Relaxed structures from a DFT study of an As vacancy near the interface of Al2O3 on In-terminated InAs(001)

They can include metastable forms and reference structures, such as a clean host or a free molecule. Learned potentials proposed many of the starting structures, and made any amorphous part.

A periodic cell (Al62As39H2In48O104, charge -4, net moment 1 μB), relaxed in r2SCAN:
255
Lattice="12.2171 0 0 0 12.2171 0 -0.1269 -0.2775 28.9809" pbc="T T T"
In 3.295 5.462 0.023
In 2.668 0.22 0.326
In 6.319 8.793 0.542
In 8.963 6.15 0.595
In 11.965 9.027 0.558
In 6.162 3.061 0.687
In 9.318 11.81 0.681
As 1.402 4.208 1.443
As 4.452 7.345 1.632
As 1.476 10.601 1.79
As 10.766 1.371 1.905
As 4.406 1.512 1.864
As 7.426 10.644 1.995
As 10.643 7.426 2.117
As 7.58 4.62 2.175
In 3.016 8.983 3.239
In 0.08 5.794 3.299
In 9.191 2.946 3.426
In 2.884 3.044 3.366
In 5.92 -0.012 3.47
In 5.905 6.09 3.521
In 9.067 9.082 3.463
In 0.041 12.085 3.472
As 1.518 7.453 4.802
As 1.51 1.442 4.949
As 7.592 1.438 4.906
As 10.727 4.43 4.946
As 4.468 10.523 4.868
As 10.645 10.601 4.931
As 4.448 4.465 4.96
As 7.515 7.587 4.957
In 9.092 6.013 6.413
In 12.161 8.962 6.367
In 9.141 -0.053 6.496
In 12.184 2.883 6.546
In 6.101 2.984 6.474
In 2.965 6.011 6.502
In 6.035 9.116 6.504
In 3.017 12.087 6.455
As 4.584 1.388 7.948
As 10.665 7.473 7.93
As 1.454 10.528 7.889
As 1.435 4.501 8.009
As 7.67 4.453 7.999
As 4.537 7.533 7.978
As 7.58 10.64 7.997
As 10.549 1.521 8.088
In 3.015 2.945 9.422
In 9.081 8.977 9.427
In 12.102 12.063 9.384
In 6.114 5.998 9.474
In 2.989 9.058 9.482
In 6.147 -0.005 9.599
In 11.75 5.608 9.641
In 9.526 3.493 9.822
As 1.377 7.365 10.707
As 1.439 1.384 10.899
As 10.627 10.525 10.942
As 7.732 1.655 10.964
As 4.582 4.385 10.983
As 7.711 7.39 11.046
As 4.556 10.592 10.995
In 9.367 5.446 12.271
In 2.938 5.978 12.289
In 0.046 8.929 12.309
In 9.067 -0.106 12.396
In 6.075 8.939 12.431
In 3.015 -0.052 12.477
In 6.105 2.927 12.652
In 0.536 2.117 13.289
As 10.771 7.359 13.73
As 4.412 7.454 13.872
As 1.417 10.56 13.904
As 7.51 10.607 13.899
As 1.427 4.504 13.957
As 4.483 1.382 14.175
As 7.487 4.614 14.211
As 10.516 1.116 14.291
In 9.26 9.053 15.023
In 8.669 2.614 15.356
In 2.948 9.101 15.391
In 3.176 3.296 15.473
In 12.148 5.988 15.502
In 5.694 5.933 15.642
H 8.238 7.718 15.703
In 11.989 11.582 15.667
In 5.895 11.839 15.658
O 7.156 1.3 16.039
O 4.693 10.083 16.127
O 11.001 9.795 16.229
O 3.967 4.977 16.563
O 10.849 5.156 16.783
O 6.326 7.538 16.928
O 1.331 6.683 17.016
O 1.115 0.071 17.22
O 3.697 7.691 17.153
Al 5.094 8.743 17.206
O 8.227 9.85 17.243
O 2.38 2.603 17.324
O 8.901 2.666 17.429
Al 7.908 8.115 17.515
O 1.717 9.641 17.483
Al 2.974 6.075 17.556
O 9.687 7.741 17.635
Al 7.232 1.331 17.791
O 11.462 1.885 17.847
Al 9.752 5.973 17.773
Al 10.721 9.171 17.831
Al 0.918 1.691 17.905
O 8.112 5.347 17.937
O 6.009 0.044 17.982
Al 1.331 8.079 18.107
Al 1.824 11.154 18.359
O 8.653 0.468 18.471
Al 8.632 10.957 18.507
Al 8.191 3.758 18.59
O 5.599 9.597 18.626
Al 9.967 1.77 18.702
O 6.707 2.767 18.765
O 10.403 10.655 18.769
Al 2.931 3.136 18.929
O 11.979 8.439 18.898
O 3.379 11.52 18.934
O 2.581 4.869 18.966
Al 5.05 11.229 18.989
O 2.378 7.363 19.341
O 7.524 7.752 19.273
O 5.483 5.123 19.448
O 10.051 5.931 19.51
O 1.601 2.126 19.597
Al 6.391 6.5 19.83
O 9.214 3.065 19.879
O 0.752 11.533 19.867
Al 5.772 3.54 20.049
O 8.005 10.24 19.951
O 4.214 2.635 20.075
Al 11.162 11.514 20.117
Al 6.545 9.149 20.165
O 10.597 0.939 20.308
Al 1.941 5.712 20.425
O 0.227 6.164 20.366
O 5.268 7.792 20.376
O 11.556 3.385 20.541
Al 11.129 5.027 20.541
Al 11.614 7.802 20.531
Al 3.558 7.909 20.526
O 5.522 10.789 20.768
Al 9.076 6.605 20.866
Al 0.871 2.813 21.042
O 9.874 8.162 20.975
O 7.464 6.063 21.206
O 2.978 9.423 21.217
Al 1.515 -0.042 21.383
Al 10.097 2.391 21.372
Al 8.909 9.736 21.409
O 3.098 6.518 21.508
O 10.585 10.546 21.495
O 3.274 0.092 21.614
Al 4.216 1.64 21.62
O 6.684 3.575 21.571
O 1.738 4.246 21.595
O 5.915 1.08 21.652
O 10.112 5.503 21.887
O 0.269 8.297 21.923
O 7.339 8.81 21.919
Al 4.067 10.659 21.927
O 0.82 1.414 22.105
Al 6.584 11.723 22.22
O 8.761 1.669 22.341
Al 1.632 9.34 22.449
O 0.834 10.946 22.437
O 8.265 11.156 22.352
Al 7.065 2.166 22.601
Al 7.078 5.133 22.679
O 3.826 2.7 22.91
O 10.952 2.983 22.977
O 5.281 5.159 22.998
Al 4.041 6.412 22.962
Al 11.407 10.772 23.063
O 4.819 7.925 23.194
O 5.355 10.93 23.171
Al 8.969 0.194 23.448
Al 1.545 4.618 23.38
O 0.15 5.628 23.424
Al 6.534 8.158 23.361
O 10.841 0.218 23.487
O 8.44 4.325 23.508
Al 10.455 4.947 23.591
O 3.003 10.418 23.579
Al 12.066 1.711 23.65
O 7.149 0.57 23.78
Al 0.016 7.449 23.79
O 1.778 8.246 23.778
Al 4.783 3.715 23.913
O 7.237 6.616 23.914
O 2.891 5.607 24.079
O 11.471 9.386 24.141
O 6.335 2.833 24.17
O 1.105 3.156 24.258
O 10.464 6.733 24.269
Al 4.251 11.325 24.438
O 4.468 0.7 25.031
O 6.574 9.064 24.955
Al 2.611 9.202 25.029
O 8.928 11.338 24.956
Al 8.332 3.627 25.117
O 0.6 0.93 25.221
Al 6.492 1.272 25.325
O 10.052 4.183 25.342
O 4.486 4.425 25.549
Al 7.482 10.46 25.524
O 0.405 7.58 25.649
Al 7.239 6.37 25.698
Al 3.586 6.011 25.769
O 3.479 7.832 25.783
O 4.21 10.177 25.767
O 8.185 2.008 25.883
Al 1.323 2.481 25.867
Al 11.948 9.282 25.875
Al 10.365 6.876 25.996
O 1.402 10.192 25.951
O 7.226 4.613 26.142
Al 5.138 8.466 26.1
O 6.438 11.725 26.2
O 5.617 6.768 26.284
O 8.65 7.084 26.445
O 11.358 10.929 26.408
Al 0.651 11.799 26.394
Al 4.101 1.357 26.633
Al 9.677 11.174 26.576
O 5.648 2.194 26.699
O 2.759 2.339 26.749
Al 5.659 3.97 26.77
O 10.654 8.43 26.833
Al 10.915 4.063 26.863
O 8.395 9.963 26.931
O 0.207 3.186 26.989
O 2.365 5.703 27.045
O 11.422 5.751 27.002
Al 0.799 6.635 27.105
Al 5.123 10.952 27.119
Al 8.73 1.814 27.613
O 4.06 -0.056 27.746
O 9.453 0.212 27.723
O 5.53 9.344 27.672
Al 9.086 8.573 27.751
O 10.089 2.9 27.903
O 0.948 0.362 27.96
H 9.2 5.1 28.091
O 5.041 4.272 28.384
O 0.937 7.652 28.464
O 7.524 1.726 28.817
In 12.013 2.099 28.826
O 7.999 7.728 28.899
O 10.045 9.732 28.92

A periodic cell (Al62As39H2In48O104, charge -3), relaxed in r2SCAN:
255
Lattice="12.2171 0 0 0 12.2171 0 -0.1269 -0.2775 28.9809" pbc="T T T"
In 3.292 5.46 0.038
In 2.691 0.182 0.339
In 6.319 8.762 0.528
In 11.959 9.025 0.547
In 8.936 6.126 0.579
In 6.163 3.033 0.663
In 9.279 11.81 0.668
As 1.395 4.2 1.455
As 4.442 7.335 1.646
As 1.464 10.587 1.804
As 10.744 1.355 1.907
As 4.408 1.496 1.867
As 7.417 10.611 2.004
As 10.637 7.393 2.086
As 7.544 4.603 2.18
In 0.06 5.787 3.31
In 2.999 8.963 3.256
In 9.16 2.933 3.429
In 2.876 3.018 3.369
In 9.055 9.023 3.44
In 5.862 6.056 3.542
In 0.019 12.078 3.481
In 5.901 12.165 3.469
As 1.509 7.428 4.83
As 7.546 1.419 4.905
As 10.706 4.413 4.943
As 4.449 10.5 4.888
As 10.627 10.546 4.903
As 1.503 1.427 4.954
As 4.387 4.456 5.002
As 7.491 7.553 4.958
In 9.053 5.971 6.417
In 12.152 8.957 6.389
In 9.071 12.067 6.44
In 12.179 2.885 6.534
In 6.051 2.963 6.5
In 6.01 9.07 6.514
In 2.993 12.066 6.47
In 2.896 5.978 6.592
As 10.586 1.358 7.941
As 10.602 7.477 7.91
As 1.459 10.503 7.926
As 4.499 1.401 7.986
As 7.68 4.378 8.015
As 4.549 7.481 8.021
As 7.523 10.61 8.018
As 1.294 4.517 8.113
In 12.14 12.07 9.429
In 2.893 2.924 9.491
In 6.123 5.913 9.515
In 3.001 9.028 9.514
In 9.062 8.976 9.452
In 6.072 -0.023 9.606
In 9.593 3.181 9.691
In 11.553 5.696 9.749
As 1.364 7.363 10.73
As 10.61 10.537 10.95
As 1.224 1.532 11.031
As 7.694 1.586 10.963
As 4.513 4.383 11.007
As 4.474 10.628 11.045
As 7.726 7.34 11.08
In 0.082 8.994 12.299
In 11.453 3.097 12.39
In 9.703 5.75 12.397
In 2.835 5.928 12.373
In 9.093 -0.087 12.453
In 2.899 0.077 12.506
In 6.037 8.931 12.463
In 6.104 2.947 12.61
As 1.305 4.324 13.874
As 4.346 7.462 13.888
As 10.91 7.555 13.934
As 1.421 10.615 13.92
As 7.473 10.631 13.888
As 7.61 4.597 14.099
As 10.629 1.208 14.212
As 4.486 1.407 14.163
In 9.213 9.159 15.117
In 8.715 2.564 15.326
In 3.133 3.28 15.429
In 2.938 9.165 15.435
In 0.04 5.915 15.498
In 5.783 5.951 15.544
H 8.27 7.71 15.683
In 11.985 11.65 15.675
In 5.875 11.856 15.665
O 7.157 1.307 16.013
O 4.711 10.076 16.146
O 10.997 9.878 16.264
O 4.019 4.97 16.442
O 10.93 5.151 16.79
O 6.354 7.523 16.895
O 1.402 6.664 17.003
O 1.167 0.075 17.213
O 3.732 7.677 17.224
Al 5.127 8.725 17.215
O 8.239 9.819 17.24
O 2.388 2.627 17.313
O 8.913 2.64 17.402
Al 3.048 6.036 17.488
Al 7.933 8.067 17.526
O 1.747 9.627 17.453
O 9.726 7.739 17.631
Al 9.801 5.963 17.744
Al 7.247 1.333 17.769
O 11.471 1.83 17.828
O 8.158 5.334 17.828
Al 10.764 9.169 17.842
Al 0.936 1.691 17.899
O 6.003 0.056 17.957
Al 1.385 8.059 18.103
O 8.657 0.445 18.447
Al 1.842 11.141 18.355
Al 8.214 3.765 18.544
Al 8.653 10.934 18.505
O 5.651 9.595 18.62
Al 9.972 1.749 18.688
O 6.725 2.773 18.74
O 10.414 10.634 18.796
Al 2.951 3.146 18.926
O 2.641 4.893 18.937
O 12.025 8.439 18.892
O 3.398 11.477 18.943
Al 5.076 11.22 18.981
O 7.538 7.721 19.279
O 5.525 5.12 19.436
O 2.351 7.398 19.409
O 10.026 5.89 19.492
O 1.615 2.135 19.578
O 9.213 3.049 19.849
Al 6.385 6.505 19.875
O 0.767 11.525 19.864
Al 5.803 3.536 20.043
O 8.026 10.222 19.95
O 4.231 2.644 20.077
Al 11.176 11.508 20.129
Al 6.565 9.149 20.174
O 10.599 0.929 20.302
Al 1.958 5.736 20.397
O 0.227 6.16 20.354
O 5.276 7.808 20.388
O 11.553 3.381 20.51
Al 11.129 5.025 20.528
Al 11.659 7.814 20.539
Al 3.565 7.917 20.557
Al 9.085 6.608 20.849
O 5.544 10.796 20.766
Al 0.865 2.807 21.017
O 9.906 8.157 20.957
O 7.474 6.077 21.234
O 2.995 9.43 21.251
Al 1.53 -0.051 21.384
Al 10.098 2.391 21.352
Al 8.929 9.732 21.415
O 3.123 6.5 21.512
O 10.606 10.539 21.514
O 3.287 0.101 21.618
Al 4.224 1.656 21.629
O 6.699 3.583 21.576
O 1.738 4.241 21.558
O 5.922 1.09 21.662
O 10.118 5.504 21.879
O 7.362 8.807 21.93
Al 4.087 10.675 21.923
O 0.303 8.285 21.952
O 0.83 1.411 22.088
Al 6.599 11.733 22.224
O 8.77 1.673 22.336
O 8.279 11.164 22.346
O 0.851 10.945 22.448
Al 1.662 9.345 22.495
Al 7.077 2.176 22.606
Al 7.097 5.144 22.703
O 3.829 2.714 22.925
O 10.968 2.981 22.951
O 5.298 5.166 23.007
Al 4.054 6.409 22.971
Al 11.426 10.774 23.079
O 4.838 7.92 23.2
O 5.366 10.939 23.172
Al 1.531 4.59 23.339
Al 8.983 0.2 23.444
O 0.151 5.616 23.412
Al 6.553 8.159 23.381
O 10.857 0.222 23.491
O 8.459 4.325 23.516
Al 12.077 1.708 23.638
Al 10.465 4.946 23.583
O 3.015 10.415 23.603
O 7.165 0.578 23.787
Al 0.03 7.437 23.786
O 1.8 8.238 23.825
Al 4.795 3.73 23.921
O 7.256 6.622 23.953
O 2.865 5.581 24.051
O 6.34 2.842 24.178
O 11.502 9.387 24.161
O 1.094 3.146 24.253
O 10.482 6.732 24.275
Al 4.271 11.317 24.449
O 4.49 0.694 25.048
O 6.591 9.086 24.961
O 8.949 11.347 24.956
Al 8.353 3.627 25.125
Al 2.67 9.186 25.059
O 0.632 0.912 25.225
Al 6.499 1.285 25.329
O 10.08 4.158 25.336
Al 7.503 10.474 25.532
O 4.507 4.501 25.553
Al 3.446 5.963 25.738
Al 7.317 6.391 25.744
O 0.388 7.538 25.669
O 3.553 7.772 25.785
O 4.229 10.158 25.779
O 8.192 2.009 25.893
Al 1.324 2.473 25.863
Al 11.988 9.283 25.889
Al 10.443 6.901 26.005
O 1.441 10.166 25.992
O 7.26 4.619 26.151
Al 5.203 8.444 26.154
O 6.456 11.737 26.216
O 11.393 10.934 26.416
Al 0.689 11.795 26.411
O 5.806 6.843 26.47
O 8.74 7.094 26.476
Al 4.11 1.383 26.633
Al 9.709 11.175 26.568
O 5.652 2.236 26.699
O 2.776 2.378 26.725
Al 5.674 4.026 26.778
Al 10.918 4.046 26.866
O 10.715 8.448 26.884
O 8.43 9.961 26.928
O 0.203 3.153 27.004
O 11.412 5.732 27.048
O 2.309 5.663 27.058
Al 0.773 6.617 27.149
Al 5.13 10.971 27.123
Al 8.734 1.802 27.615
O 4.057 -0.037 27.743
O 9.481 0.211 27.721
O 5.532 9.382 27.711
Al 9.11 8.566 27.756
O 10.085 2.898 27.922
O 0.976 0.37 27.984
H 9.119 5.045 28.087
O 5.029 4.271 28.398
O 0.959 7.629 28.505
O 7.534 1.675 28.829
In 11.989 2.084 28.835
O 8.017 7.731 28.916
O 10.039 9.733 28.951

A periodic cell (Al62As39H2In48O104, charge -3), relaxed in r2SCAN:
255
Lattice="12.2171 0 0 0 12.2171 0 -0.1269 -0.2775 28.9809" pbc="T T T"
In 3.27 5.495 0.021
In 2.664 0.208 0.333
In 6.291 8.809 0.542
In 11.94 9.044 0.538
In 8.935 6.176 0.619
In 6.134 3.062 0.666
In 9.277 11.83 0.679
As 1.355 4.256 1.442
As 4.423 7.369 1.648
As 1.435 10.621 1.805
As 10.73 1.391 1.91
As 4.366 1.539 1.873
As 7.393 10.662 2.004
As 10.609 7.476 2.133
As 7.529 4.633 2.174
In 2.986 9.01 3.25
In 0.046 5.847 3.308
In 9.14 2.969 3.427
In 2.814 3.068 3.355
In 5.878 0 3.47
In 5.871 6.107 3.534
In 9.035 9.121 3.488
In 0.008 12.125 3.487
As 1.479 7.5 4.827
As 7.532 1.464 4.912
As 10.698 4.449 4.934
As 4.351 4.509 4.949
As 4.429 10.551 4.886
As 1.458 1.487 4.983
As 7.499 7.596 4.966
As 10.591 10.672 4.958
In 5.968 2.991 6.436
In 9.085 6.015 6.416
In 12.127 9.043 6.382
In 9.077 0.002 6.547
In 2.91 6.053 6.544
In 6.02 9.132 6.496
In 2.97 12.121 6.468
In 12.116 2.934 6.578
As 7.512 4.505 7.901
As 10.61 7.551 7.909
As 1.404 10.605 7.934
As 4.496 1.424 7.991
As 4.516 7.574 7.98
As 7.546 10.644 8.014
As 10.504 1.567 8.145
As 1.384 4.521 8.062
In 2.936 2.95 9.537
In 6.09 6.06 9.521
In 9.002 8.972 9.511
In 3.045 9.175 9.467
In 12.076 12.122 9.498
In 6.047 -0.051 9.591
In 11.979 5.995 9.62
In 9.031 3.287 9.757
As 1.591 7.505 10.81
As 4.594 4.383 10.998
As 10.632 10.493 10.98
As 1.321 1.473 11.06
As 7.59 1.464 11.08
As 7.762 7.292 11.113
As 4.525 10.625 11.082
In 10.307 5.029 11.687
In 3.003 5.947 12.399
In 0.051 8.896 12.381
In 6.121 8.903 12.447
In 9.143 12.075 12.512
In 2.922 -0.024 12.551
In 6.092 2.938 12.713
In 11.928 2.923 12.73
As 10.815 7.111 13.59
As 4.463 7.454 13.95
As 1.561 4.369 13.992
As 1.438 10.509 13.96
As 7.585 10.53 13.951
As 7.648 4.6 14.076
As 4.498 1.323 14.199
As 10.664 1.142 14.302
In 9.35 8.847 14.903
In 8.723 2.58 15.326
In 3.276 3.226 15.531
In 0.033 5.889 15.46
In 2.974 9.084 15.501
In 5.855 5.859 15.606
H 8.251 7.646 15.636
In 12.002 11.527 15.706
In 5.93 11.801 15.652
O 7.203 1.258 15.994
O 11.022 9.693 16.143
O 4.763 10.033 16.155
O 4.069 4.957 16.533
O 11.03 5.003 16.79
O 6.425 7.47 16.939
O 1.414 6.701 16.951
O 1.168 0.046 17.23
Al 5.206 8.69 17.218
O 3.8 7.662 17.252
O 2.412 2.588 17.355
O 8.917 2.595 17.411
O 8.556 9.651 17.395
Al 3.045 6.057 17.504
O 9.78 7.547 17.515
O 1.742 9.602 17.46
Al 8.02 7.932 17.553
Al 9.86 5.811 17.704
Al 7.273 1.311 17.752
O 8.183 5.261 17.76
Al 10.558 9.154 17.754
O 6.032 0.031 17.934
Al 0.945 1.664 17.925
O 11.484 1.818 17.863
Al 1.262 8.057 18.09
Al 1.863 11.112 18.363
O 8.658 0.427 18.477
Al 8.211 3.724 18.546
O 5.791 9.591 18.584
Al 8.713 10.928 18.561
Al 9.982 1.726 18.707
O 6.72 2.743 18.731
O 10.49 10.687 18.744
O 11.904 8.436 18.839
O 2.61 4.904 18.947
O 3.439 11.405 18.918
Al 2.938 3.159 18.954
Al 5.12 11.186 18.955
O 7.62 7.637 19.331
O 5.527 5.096 19.421
O 2.287 7.412 19.378
O 9.987 5.821 19.471
O 1.607 2.145 19.615
O 9.204 3.017 19.859
Al 6.357 6.487 19.885
O 0.806 11.533 19.877
Al 5.806 3.513 20.034
O 8.052 10.219 19.984
O 4.232 2.638 20.076
Al 11.214 11.506 20.118
Al 6.595 9.14 20.184
O 10.618 0.921 20.325
O 0.185 6.173 20.347
O 5.262 7.821 20.323
Al 1.916 5.752 20.397
Al 11.619 7.834 20.502
Al 3.539 7.925 20.496
O 11.537 3.393 20.552
Al 11.094 5.035 20.559
Al 9.015 6.625 20.763
O 5.554 10.766 20.753
O 9.88 8.152 20.936
Al 0.858 2.831 21.05
O 7.431 6.063 21.246
O 2.989 9.429 21.223
Al 1.531 -0.024 21.401
Al 10.094 2.381 21.367
Al 8.944 9.72 21.44
O 3.12 6.517 21.474
O 10.608 10.54 21.496
O 3.291 0.094 21.6
Al 4.231 1.642 21.616
O 6.689 3.564 21.575
O 1.72 4.276 21.583
O 5.928 1.07 21.653
O 10.062 5.537 21.876
O 0.272 8.319 21.904
O 7.356 8.791 21.929
Al 4.086 10.664 21.903
O 0.83 1.431 22.12
Al 6.605 11.718 22.225
O 8.762 1.658 22.343
Al 1.637 9.352 22.443
O 0.843 10.963 22.45
O 8.281 11.137 22.383
Al 7.069 2.162 22.608
Al 7.076 5.127 22.701
O 3.822 2.689 22.911
Al 4.04 6.41 22.943
O 10.941 2.988 22.981
O 5.275 5.153 23
Al 11.417 10.785 23.067
O 4.831 7.916 23.18
O 5.359 10.936 23.161
Al 1.518 4.643 23.369
O 0.124 5.654 23.411
Al 6.542 8.147 23.374
Al 8.977 0.197 23.46
O 10.845 0.223 23.5
O 8.436 4.32 23.524
Al 10.416 4.98 23.577
O 3.006 10.424 23.579
Al 12.058 1.727 23.656
O 7.152 0.571 23.792
Al -0.003 7.472 23.785
O 1.756 8.267 23.785
Al 4.773 3.712 23.909
O 7.231 6.609 23.949
O 2.872 5.628 24.062
O 11.461 9.398 24.149
O 6.325 2.833 24.179
O 1.093 3.187 24.271
O 10.446 6.757 24.282
Al 4.254 11.331 24.428
O 4.469 0.703 25.043
O 6.571 9.074 24.962
Al 2.606 9.221 25.026
O 8.929 11.353 24.976
Al 8.326 3.638 25.137
O 0.591 0.952 25.242
Al 6.482 1.281 25.331
O 10.04 4.203 25.355
O 4.467 4.442 25.543
Al 7.478 10.475 25.528
Al 7.235 6.38 25.728
O 0.389 7.593 25.661
Al 3.554 6.022 25.751
O 3.476 7.842 25.773
O 4.21 10.188 25.765
O 8.171 2.019 25.902
Al 1.312 2.506 25.876
Al 11.943 9.3 25.881
Al 10.365 6.894 26.008
O 1.4 10.211 25.964
Al 5.133 8.475 26.106
O 7.215 4.62 26.165
O 6.435 11.739 26.215
O 5.622 6.787 26.323
O 11.356 10.942 26.433
Al 0.645 11.821 26.412
O 8.65 7.096 26.476
Al 4.088 1.368 26.636
Al 9.672 11.183 26.591
O 5.634 2.211 26.716
O 2.746 2.349 26.763
Al 5.634 3.991 26.77
Al 10.906 4.079 26.869
O 10.652 8.449 26.86
O 8.383 9.977 26.944
O 0.195 3.194 27.018
O 2.349 5.718 27.046
O 11.413 5.765 27.021
Al 0.785 6.651 27.114
Al 5.11 10.966 27.117
Al 8.713 1.824 27.623
O 9.453 0.229 27.736
O 5.508 9.361 27.683
O 4.041 -0.047 27.754
Al 9.065 8.58 27.756
O 10.07 2.918 27.913
O 0.932 0.383 27.995
H 9.202 5.111 28.135
O 5.004 4.285 28.389
O 0.932 7.646 28.494
O 7.52 1.717 28.846
In 11.965 2.111 28.83
O 7.974 7.748 28.918
O 10.015 9.749 28.939
